At the LAK on r2SCAN geometries level, an O atom (bonded to 1 In, 1 Ga and 1 Zn; 3.73 Å from the defect) at an O vacancy holding one H (charge +1; as H on metal; the missing O was bonded to 2 Ga and 1 Zn; nearest metals Ga at 1.9 Å, Zn at 2.7 Å, Ga at 3.1 Å, Zn at 3.2 Å and Ga at 3.3 Å) in InGaZnO₄ (amorphous, low density, 5.24 g/cm³) (remark: such values missed their lab check; a learned potential made the glass) shows a quadrupole coupling C_Q of ¹⁷O of 4.77 MHz.